First-principles data

KN3 (R-3m) by vdW-DF-cx → directionally averaged hole effective mass (harmonic mean) 2.364 mₑ
Al6WO12 (R-3, #148) by PBEsol+SOC (remark: doubtful) → directionally averaged hole effective mass (harmonic mean) 0.987 mₑ
ScAuO2 (R-3m, #166) by mBJ → directionally averaged hole effective mass (harmonic mean) 0.504 mₑ
Cs2RbKH4 (Cmmm, #65) by PBEsol (remark: doubtful) → directionally averaged hole effective mass (harmonic mean) 0.657 mₑ
Cd6S3SeTe2 (P3m1, #156) by r2SCAN+rVV10 (remark: doubtful: the gap is so narrow that the bands may be inverted) → directionally averaged hole effective mass (harmonic mean) 0.252 mₑ
Na4BrCl3 (Amm2, #38) by PBEsol (remark: doubtful) → directionally averaged hole effective mass (harmonic mean) 2.533 mₑ
LiInTe2 (P3m1, #156) by PBEsol → directionally averaged hole effective mass (harmonic mean) 0.370 mₑ
Sn2As2STe4 (P-3m1) by LAK → directionally averaged hole effective mass (harmonic mean) 0.109 mₑ